unfunctionalized TiC(100), ordered monolayer of the amine C12H27N (R-NH2 → RNH2*, R = dodecyl) | optB88-vdW on rev-vdW-DF2 geometries (remark: not checked against measurements; a small difference, which magnifies errors) | incremental reaction energy per added molecule (3.57 → 4.29 nm⁻², negative if exothermic) -1.8 eV | incremental reaction energy per added molecule (4.29 → 5.36 nm⁻², negative if exothermic) -2.0 eV
substrate-free HfO₂ film with a thickness of 6 cation layers, cut parallel to the (111) plane of the polar Pca21 crystal, polar axis c, with 1 × (OH⁻ added on the positive face and H⁺ added on the negative face), doped with 2 N for O and 1 O vacancy per 45 Å² cell, dopants in the outermost cation layer at the polarization's positive face | r²SCAN+rVV10 (remark: not checked against measurements; includes a lasting rearrangement of the host) | ΔE_sol (reactant NH₃, product H₂O) 2.150 eV per N
Pd₂Al₃ in P3̄m1, isolated [0001] nanowire with a diameter of 1.25 nm, made, 40 atoms per repeat, as Al24Pd16 | DFT-r2SCAN (remark: not checked against measurements) | E − E_bulk per atom at 0 K 0.511 eV/atom | (E − E_bulk)/A at 0 K (A the nominal surface area) 1.61 J/m2
fluorinated α-Al₂O₃(0001), θ(F) = 15.3 nm⁻², ligand transfer F* + AlH(CH3)2 → H* + AlF(CH3)2, which hands H to a top Al atom (originally bonded to 3 O and 3 F), 1.37 nm² cell | rev-vdW-DF2//r²SCAN+rVV10 (remark: not checked against measurements) | E_ads before reaction (negative = bound) -0.32 eV | overall reaction energy, separated reactants to separated products 0.10 eV | reaction energy with products still adsorbed, relative to the separated reactants -0.21 eV | E_des(product) 0.31 eV
B1 zirconium nitride, vacancy-mediated tin diffusion on the zirconium sublattice, path: the lowest for long-range travel | DFT-PBEsol (remark: a rival form or path lies close; not checked against measurements) | migration barrier at a hydrostatic volumetric strain of -1.5% 4.339 eV | migration barrier at a hydrostatic volumetric strain of +1.5% 3.826 eV | minimum hopping barrier among orientations at ε_biaxial = -2% in the (001) plane 4.494 eV | minimum hopping barrier among orientations at ε_biaxial = +2% in the (001) plane 3.434 eV | migration energy at -1% strain under uniaxial stress along [100], most favorable orientation 4.144 eV | migration energy at +1% strain under uniaxial stress along [100], most favorable orientation 3.940 eV
dissociation of adsorbed H₂O₂ to adsorbed OOH and H on Mo(110) with 2.3 preadsorbed acetylacetonate ligands per nm², 1.75 nm² cell, acac: acetylacetonate | optB88-vdW//rev-vdW-DF2 (remark: the same calculation in rev-vdW-DF2 missed its lab check on clean surfaces' barriers; the layer has a lower arrangement that the search missed; only an estimate, as no saddle converged; a reactant or product has no intact minimum) | apparent activation barrier, referenced to the gas-phase reactant -0.33 eV
amorphous In-Zn mixed oxide with a molar In-to-Zn ratio of 1:1, O atom (neighbours Zn at 1.95 Å (which has 4 O), In at 2.07 Å (5 O), In at 2.14 Å (6 O), In at 2.25 Å (5 O); 2.55 Å from the defect) at an O vacancy (charge 0; the missing O was bonded to 3 In and 1 Zn; nearest metals Zn at 1.6 Å, In at 2.0 Å, In at 2.0 Å, In at 2.9 Å and In at 3.1 Å), 1 eV broadening, energy scale calibrated to ZnO's measured peak | r²SCAN with a full core hole (remark: such values missed their lab check; a learned potential made the glass) | location of the 5th of 5 maxima in the O K-edge absorption cross-section 547.2 eV
Si–N bond cleavage in the silicon nitride cluster model Si(NHSiH₃)(NH₂)₂-NHSiH₃ by HF with H₃PO₄ in aqueous solution, 3 further explicit waters, etchant at 1 mol/L, its parts already together, associative path | ωB97M-V/SMD//B3LYP-D4 (remark: this method missed its lab check) | electronic energy change on forming the reactant complex from the isolated reactants -82.9 kJ/mol | electronic energy change from the separated reactants to the first transition state (forming the Si-F bond) -72.4 kJ/mol | electronic energy of adduct IM1 with respect to the separated reactants -167.7 kJ/mol | electronic energy of TS2 (Si–O bond formation) relative to separated reactants -128.4 kJ/mol | E_elec rel. to isolated reactants (2nd intermediate, adduct) -152.0 kJ/mol | electronic energy of TS3 (2 H transfers) relative to the separated reactants -126.7 kJ/mol
amorphous In-Ga-Zn-O (In:Ga:Zn = 5:1:6), Zn atom (bonded to 5 O at 1.95 to 2.38 Å), defect-free, quenched sample 7 | HSE06 on r²SCAN geometries (remark: such values missed their lab check; a learned potential made the glass) | ⁶⁷Zn NQCC (C_Q) -15.4 MHz
single Mn atom adsorbed on clean RuAl(110) | transition-state theory on RPBE with rev-vdW-DF2's prefactor (remark: the same calculation in r2SCAN+rVV10 missed its lab check on barriers) | jump rate per path along the easiest diffusion direction at 25 °C 280 s⁻¹ | jump rate per path along the easiest diffusion direction at 100 °C 32000 s⁻¹ | jump rate per path along the easiest diffusion direction at 250 °C 7.4e+06 s⁻¹ | jump rate per path along the easiest diffusion direction at 400 °C 1.5e+08 s⁻¹
In₂O₃ (space group Ia-3) with 4.17% of the O atoms replaced by I (1.9×10²¹ cm⁻³), periodic array of neutral dopants, at the undoped r2SCAN lattice, no spin-orbit coupling | LAK on r²SCAN geometries (remark: the same calculation in HSE06 missed its lab check) | calculated carrier-induced bandgap shift at matched electron density (undoped host, uniform neutralising background) -0.014 eV | absorption-edge upshift ΔE (undoped host + jellium, same electron concentration n) 1.671 eV | optical effective mass m*_opt of the dopant-free host with as many extra electrons and a uniform neutralizing background 0.462 m_e | intraband plasma frequency of the pure host at equal electron doping with a homogeneous neutralizing background 2.39 eV
amorphous SiO₂ surface with 4.1 OH groups per square nanometer, reaction (O)2Al(OiPr)* + H2O → (O)2Al(OH)* + iPrOH (co-reactant's ligand exchange; following O-H* + AlMe2(OiPr) → O-AlMe(OiPr)* + CH4 and then O-H* + O-AlMe(OiPr)* → (O)2Al(OiPr)* + CH4; the grafted Al is bonded to two O, one OH and one Si of the surface), 1.45 nm² cell | RPBE//r²SCAN+rVV10 (remark: not checked against measurements; includes a rearrangement of the surface; one patch of a glass that a learned potential made) | adsorption energy E_ads of the reactant (negative = exothermic) -0.74 eV
reaction Si2H6* → 2 SiH3* on Si-terminated CoSi2(111) precovered with 1.3 iPr-amd per nm², 1.49 nm² cell, iPr-amd: N,N'-diisopropylacetamidinate | optB88-vdW//rev-vdW-DF2 (remark: the same calculation in rev-vdW-DF2 missed its lab check on clean surfaces' barriers) | reaction barrier measured from the adsorbed reactant 1.21 eV | Ea of the reverse step, with the products adsorbed apart as the reference 2.14 eV | apparent activation barrier, referenced to the gas-phase reactant 0.76 eV
the gas-phase dissociative ionization e⁻ + SiCl3(hfac) → SiCl2(hfac)⁺ + Cl + 2 e⁻, hfac: hexafluoroacetylacetonato | PBE0-D3(BJ)//ωB97X-D3(BJ) (remark: not checked against measurements) | Eth (thermochemical, 0 K) 10.02 eV
reaction Rh(CH2CHCHCH2)(Cp)* + O* → Rh(CH2CHCHCH2)* + cyclo[CH(O)CHCHCHCH]* on Rh(211) precovered with 7.9 O per nm², 1.78 nm² cell | r²SCAN+rVV10//rev-vdW-DF2 (remark: the same calculation in rev-vdW-DF2 missed its lab check on clean surfaces' barriers; the surface itself rearranges; the layer rearranges into a higher form than its reference, and a lower one may exist; the clean surface's value is doubtful; only an estimate, as no saddle converged; the slab's lower magnetic state isn't used; the clean surface's cell may differ in width) | difference in gas-referenced transition-state energy between the covered and clean surfaces (covered − clean) 4.15 eV
cleavage of the Sn–O bond by aqueous H₂PO₄⁻ in the Sn(OH)₃-OSn(OH)₃ cluster model of SnO₂, 3 further explicit waters, etchant at 1 mol/L, a path on which the metal first binds the new group | LC-ωPBE-D3(BJ)/SMD//B3LYP-D4 (remark: this method missed its lab check; includes the metal's uptake of water; the metal may hold too few waters; forms with a further bridge, which can be much lower, were left out) | Gibbs free energy of association of the separated reactants into the reactant complex at 25 °C -91.8 kJ/mol | ΔG of TS1 for Sn-O bond formation at 25 °C with respect to the separate reactants -83.8 kJ/mol | G(intermediate) − G(separated reactants) at 25 °C (bond intact, new non-aqua ligand on the metal) -125.7 kJ/mol | ΔG of the product complex vs. separated reactants (25 °C) -87.7 kJ/mol
amorphous InGaZnO4 with 6.9 OH per nm², Si atom (in ClH2OSi; bonded to H, O and Cl, and to O of the surface) of the adsorbed product of the step O-SiHCl2* + H2O → O-SiHCl(OH)* + HCl (earlier: SiHCl3 binds at O-H and loses Cl as HCl), coverage 0.86 per nm² | r²SCAN ΔSCF on r²SCAN+rVV10 geometries (remark: its lab check passed, but had no case like this; one small patch, and a learned potential made the glass; the surface is metastable, as it has a lower form; the product may have lower forms) | binding energy Eb of the silicon 2p3/2 level with respect to the vacuum level of the surface without adsorbates (calibrated to one measured line) 106.87 eV
C substituting for O close to the interface between amorphous Al₂O₃ and bixbyite In₂O₃(001), 6.2 Å into the bixbyite In2O3 from interface 1 | TASK (remark: one site in one model; a metastable level in HSE06; the defect moves or rebonds away from this site; includes a wider rearrangement of the stack; an unsure charge correction; its depth differs with its charge; the same calculation in HSE06 missed its lab check) | EV-referenced ε(+6/+5) of bixbyite In₂O₃ 2.66 eV
decomposition of Rh(C₂H₄)₂* to Rh(C₂H₄)* + C₂H₄* on AlCl-covered Al/Rh-terminated RhAl(110) at 5.9 AlCl/nm², 1.01 nm² cell | harmonic transition-state theory on rev-vdW-DF2 (remark: this method missed its lab check on clean surfaces' barriers; the barrier may be too high, as the path starts above the reactants' lowest state; the layer rearranges into a higher form than its reference, and a lower one may exist; the barrier may be too low, as DFT didn't follow the whole path) | log10 of the forward rate constant in s⁻¹ at 200 °C -15.5 | log10 of the forward rate constant in s⁻¹ at 300 °C -10.4 | log10 of the forward rate constant in s⁻¹ at 400 °C -6.8
the aqueous cleavage of the Si-Cl bond of Si(SiH3)3-Cl (a cluster model of silicon after a halogen's etch) by HF2⁻, 3 further explicit waters, etchant at 1 mol/L, associative path | LC-ωPBE-D3(BJ)/SMD//B3LYP-D4 (remark: this method missed its lab check) | Gibbs free energy of association of the separated reactants into the reactant complex at 25 °C 25.7 kJ/mol | ΔG of TS1 for Si-F bond formation at 25 °C with respect to the separate reactants 29.4 kJ/mol | free energy of the adduct intermediate relative to the isolated reactants at 25 °C -0.2 kJ/mol | ΔG of the product complex vs. separated reactants (25 °C) -16.6 kJ/mol
Al₃O₃N in the amorphous state, reaction Al-N + H2 → Al-H + H-N of one molecule with one Al-N bond, at one 2.04 Å bond picked for a low transition state, with the attacked Al bonded to 1 O and 3 N, and the leaving N to 4 Al at angles of 107°, 110° and 112° to the bond | PBE0-D3(BJ) on r²SCAN+rVV10 geometries (remark: not checked against measurements; a learned potential made the glass; the search is unsure in glasses with a metal) | insertion energy of the intact molecule from the gas phase to a site beside the bond in the empty glass 0.55 eV
third transition state in the aqueous cleavage of the Si-Si bond of SiH(OSiH3)(SiH3)-SiH3 (a cluster model of silicon's native oxide) by F⁻ with NH4⁺, 3 further explicit waters, etchant at 1 mol/L, its parts already together, associative path; at this point: 2 H transfers | ωB97M-V/SMD//B3LYP-D4 | IAO net charge q(Si) of the central atom 1.27 e | partial charge on the leaving silicon from intrinsic atomic orbital analysis 0.02 e
fluorinated rutile SnO2(110), with 9.3 F per nm², ligand transfer F* + Hhfac → hfac* + HF, which hands hfac to a top Sn atom (originally bonded to 5 O and 1 F), 1.29 nm² cell | r²SCAN+rVV10 (remark: sensitive to the slab's thickness) | QTAIM charge of the reacting Sn atom in the transition state 2.64 e | QTAIM charge of the reacting F atom in the transition state -0.77 e | QTAIM charge of the reacting H atom in the transition state 0.71 e
(2×2) GaAs(100) capped by As dimers, one H per dimer, etch step *Ga + *AsH + HF(g) + H2O(g) → *Ga-F + *AsH-H + H2O(g) (HF splitting its H-F bond over Ga and AsH, with H2O as the proton's relay), 1.28 nm² cell | transition-state theory on RPBE//r²SCAN+rVV10 (remark: not checked against measurements) | log10 of the unimolecular rate constant in s⁻¹ at 25 °C, adsorbed state to transition state -5.9 | log10 of the unimolecular rate constant in s⁻¹ at 250 °C, adsorbed state to transition state 1.4